{"compound": "CdCu4Sc", "space_group": "F-43m", "method": "DFT-PBEsol", "K_0 [GPa]": 130}
{"compound": "Co4NbGe6", "space_group": "I-42m", "method": "PET-OMat-S (machine-learned potential)", "K_0 [GPa]": 140}
{"compound": "Pb2TlF5", "space_group": "I4/mmm", "method": "r²SCAN+rVV10", "K_0 [GPa]": 41}
{"compound": "Y2S2Se", "space_group": "Immm", "system": "at the lattice parameters of Bi2S2Se", "method": "DFT-r2SCAN", "K_0 [GPa]": 38}